Formula, Symmetry, Case, Functional, Result
ScPd8, I4/mmm, -, r2SCAN, unscreened free-carrier plasma energy ħω_p 5.09 eV; minimum Drude plasma frequency over polarization directions 5.03 eV; lowest volume plasmon energy Ep 8.42 eV; Q_LSP (−ε′/ε″) at 633 nm 0.45; solar absorptance at zero transmittance 34 %; visible light transmittance of a 10 nm film 26 %
YCoSi3, "I4mm, tetragonal", -, r2SCAN, formation enthalpy -0.62 eV per atom
Bi4Mn3ScO12, C2, -, r²SCAN+U, C11 188 GPa; C12 49.7 GPa; C13 81.7 GPa; C22 140 GPa; C23 43.9 GPa; C33 245 GPa
HgCd3O4, "Pmn2_1, orthorhombic", -, r2SCAN, small-sphere absorption in water over the 400–700 nm range 9.8 μm²/μm³; small-sphere absorption in water over the 700–1350 nm range 5.8 μm²/μm³
MgZr6Zn, "Pm-3, cubic", -, r2SCAN, average Bader volume of Mg 6.6 Å3; average Bader volume of Zr 23.7 Å3; average Bader volume of Zn 24.4 Å3
Ag2BiSbTe4, P2/m, -, r²SCAN+rVV10, unscreened free-carrier plasma energy ħω_p 1.56 eV; minimum Drude plasma frequency over polarization directions 1.49 eV; lowest volume plasmon energy Ep 15.32 eV; interband transition threshold 0.55 eV; solar absorptance at zero transmittance 34 %; visible light transmittance of a 10 nm film 5 %
TlInCr2O8, "C2/m, monoclinic", -, r2SCAN, electron effective mass m* 2.90 m₀
Y3Ag3Zn8, "Immm, orthorhombic", -, r2SCAN, color coordinate L* 84; redness (a*) 0.00; CIELAB yellow-blue coordinate b* 5; C* (CIELAB color) 5
C13H7ClF3NO2S, P-1, -, r²SCAN+rVV10 shifted to the HSE06 gap, direct absorption onset at α = 1 μm⁻¹ 3.02 eV; calculated absorption onset energy minus bandgap 0.07 eV; direct absorption onset at α = 10 μm⁻¹ 3.03 eV; direct optical absorption coefficient α at λ = 589 nm 0.00 per μm; limiting efficiency of a 0.5-micrometre-thick solar cell based on the direct absorption spectrum 3.6 %
CuSbTe, "Pnma, orthorhombic", antimony-121 Mössbauer spectra, r²SCAN+rVV10, isomer shift (IS) at the Sb site relative to InSb -1.79 mm/s; Sb Mössbauer quadrupole coupling constant e²qQ 9.15 mm/s; Vzz at the Sb nucleus -20.9 ×10²¹ V/m²; antimony electric field gradient (EFG) asymmetry parameter 0.43
Sc4Ag3Ga2, "C2/m, monoclinic", -, r2SCAN, average Bader volume of Sc 12.5 Å3; average Bader volume of Ag 24.1 Å3; average Bader volume of Ga 25.3 Å3
CuSn4, "I4/mmm, tetragonal", -, r2SCAN, N_3d(EF) of Cu in states/(eV·Cu atom) 0.15; N_5s(EF) of Sn in states/(eV·Sn atom) 0.10; N_5p(EF) of Sn in states/(eV·Sn atom) 0.44